Within DFT (r2SCAN), a substitutional Os impurity (OsW) in W (Pm-3n) (the lowest of the inequivalent sites) is found to have a Bader charge on Os of -1.40 e, a local magnetic moment on Os of 0 μ_B, a defect relaxation volume of -2.4 Å3 and a shortest Os-W interatomic distance of 2.81 Å. Within DFT (r2SCAN), Os at the Al position (OsAl) in AlMo3 (Pm-3n) is found to have a Bader charge on Os of -1.24 e, a local magnetic moment on Os of 0 μ_B, a defect relaxation volume of 1.9 Å3 and a shortest Os-Mo interatomic distance of 2.76 Å. Within DFT (r2SCAN), vacancy-assisted Os migration in Al3Ti (I4/mmm) (starting from Os on Al's site and a vacancy of Al, whose lowest pair has Os moved to Ti's site) is found to have a Bader charge of Os in the lowest-energy configuration of -3.82 e, a magnetic moment of the osmium atom in the minimum-energy configuration of 0 μ_B, a ΔV_rel (ground state) of -8.3 Å3, a shortest Os-Al distance in the lowest-energy state of 2.55 Å and a shortest Os-Ti distance in the lowest-energy state of 2.70 Å. An added Os atom in Mo3Si (Pm-3n) (having taken the site of one Si, which it pushed off) was studied in DFT (r2SCAN), where its Bader charge on Os equals -1.41 e, its local magnetic moment on Os equals 0 μ_B, its defect relaxation volume equals 24.3 Å3, its shortest Os-Si interatomic distance equals 2.32 Å and its shortest Os-Mo interatomic distance equals 2.65 Å. Within DFT (r2SCAN), Os on Mo's site in MoN (Pnma) is found to have a Bader charge on Os of 1.07 e, a local magnetic moment on Os of 0 μ_B, a defect relaxation volume of -0.4 Å3, a shortest Os-N interatomic distance of 2.15 Å and a shortest Os-Mo interatomic distance of 2.70 Å. Vacancy-assisted Os migration in Al3Ru2 (I4/mmm) (on Ru's site, paired with a vacancy of Ru) was studied in DFT (r2SCAN), where its Bader charge on Os at the saddle point equals -3.42 e, its magnetic moment of Os at the transition state equals 0 μ_B, its defect relaxation volume in the saddle-point configuration equals 4.0 Å3, its closest Os-Al contact in the saddle-point configuration equals 2.52 Å and its closest Os-Ru contact in the saddle-point configuration equals 2.64 Å. Os at the C position (OsC) in CMo (P-6m2) was studied in DFT (r2SCAN), where its Bader charge on Os equals -0.61 e, its local magnetic moment on Os equals 0 μ_B, its defect relaxation volume equals 16.0 Å3, its shortest Os-C interatomic distance equals 2.20 Å and its shortest Os-Mo interatomic distance equals 2.32 Å.